Calculated properties

Experiment gives MgH2 (P42/mnm) a density of 1.45 g/cm³ and a cohesive energy of 658.3 kJ/mol (enthalpy of atomisation at 298 K). At the r²SCAN level, magnesium dihydride in No. 47 shows a density of 1.20 g/cc and a cohesive energy per atom of 2.23 eV/atom.
At the GGA-PBE level, GdSeF in P4/nmm shows an atomic volume of 18.6 Å3/atom.
At the HSE06 level, BaAl2Se2S2 in No. 66 shows a calculated minimum direct energy gap of 4.34 eV, a density of 3.55 g/cc and an energy relative to competing phases of 5 meV atom⁻¹.
According to GGA-PBE, Li2BaMg2 in No. 139 has a formation enthalpy of 0.02 eV/atom.
According to GGA-PBE, GdPS in No. 62 has a net magnetic moment μ of 0.00 μB per atom.
At the r2SCAN+rVV10 level, LiFeSe2 in I-42d shows a formation enthalpy of -0.76 eV/atom.
At the r2SCAN+rVV10 level, Ti2TaMo in No. 216 (no spin) shows an atomic volume of 16.6 Å3/atom.
According to HSE06, 3R-CuRhO2 has a calculated minimum direct energy gap of 3.01 eV.
According to r2SCAN+rVV10, Cs2SnGeI6 in No. 87 has a net magnetic moment μ of 0.00 μB per atom.
At the a test of r2SCAN's magnetic order (no splitting calculated) level, lithium nickel dioxide in No. 9 shows an average altermagnetic spin splitting (HSE06) of 0.000 eV.
According to r²SCAN, Na2LiAlH6 in No. 14 has an atomic volume of 9.7 Å3/atom.
According to GGA-PBE, Hf3Ge2 in No. 127 has a formation enthalpy of -0.69 eV/atom.
According to r2SCAN+rVV10, ordered Mg0.8Zn0.2S in No. 166 has a density of 3.12 g/cc, an energy relative to competing phases of 64 meV atom⁻¹ and a cohesive energy per atom of 3.92 eV/atom.
At the r2SCAN+rVV10 level, caesium lead chloride in No. 186 shows a formation enthalpy of -1.77 eV/atom.
According to GGA-PBE, GaCr3MoSe8 in No. 8 has a density of 5.98 g/cc, an energy relative to competing phases of 55 meV atom⁻¹ and a cohesive energy per atom of 3.78 eV/atom.
At the r²SCAN level, GdScAl2 in No. 225 shows a largest atomic magnetic moment of 7.20 Bohr magnetons, a saturation magnetisation μ_0M_s of 0.00 T, a modulus of the electron spin polarization P(EF) of 0.0 % and an energy change from FM to the most stable non-FM ordering of -22.2 meV per magnetic atom.
At the PBE0 level, Na(ClO4)He4 in No. 111 shows a calculated minimum direct energy gap of 8.80 eV, a density of 0.98 g/cc and an energy relative to competing phases of 87 meV atom⁻¹.
According to HSE06, potassium metaarsenate in No. 20 has a net magnetic moment μ of 0.00 μB per atom.
At the r²SCAN level, Ti2NbRu in No. 123 shows a net magnetic moment μ of 0.00 μB per atom.
According to GGA-PBE, VNiGe in No. 62 has a formation enthalpy of -0.34 eV/atom.
According to r²SCAN, LiFeCr4S8 in No. 216 has a formation enthalpy of -1.05 eV/atom.
In the lab, CaIr2 (Fd-3m) shows a band gap of 0 eV (C15, a metal, no gap). According to r²SCAN, cubic Laves phase CaIr2 has a calculated band gap Eg of 0.00 eV.
At the HSE06 level, Cs2AuBi in No. 67 shows a calculated minimum direct energy gap of 1.45 eV.
At the HSE06+D3 level, I-copper tungsten selenide shows a calculated band gap Eg of 1.85 eV.
According to r2SCAN+rVV10, RbCu2FeS3 in No. 25 has a net magnetic moment μ of 0.00 μB per atom.
According to r²SCAN, VGa in No. 141 has a net magnetic moment μ of 0.00 μB per atom.
At the r²SCAN level, NiHg2 in No. 123 shows a calculated band gap Eg of 0.00 eV.
At the r2SCAN+D4 level, C3Se2Cl4 in P21/m shows a net magnetic moment μ of 0.00 μB per atom.
According to r²SCAN, W5Os3B2C5 in R3m (no spin) has a density of 16.29 g/cc, a cohesive energy per atom of 7.75 eV/atom and a DOS at the Fermi level of 0.199 per eV per atom.
At the r²SCAN level, YFe4N4 in No. 87 shows a density of 6.27 g/cc, an energy relative to competing phases of 86 meV atom⁻¹, a cohesive energy per atom of 5.12 eV/atom and a DOS at the Fermi level of 0.20 per eV per atom.
According to r2SCAN+rVV10, Cs2RhO3 in No. 71 has a net magnetic moment μ of 0.00 μB per atom.
According to DD-RSH-CAM with spin-orbit coupling, Al3PSe3 in Pm has a calculated band gap Eg of 2.48 eV.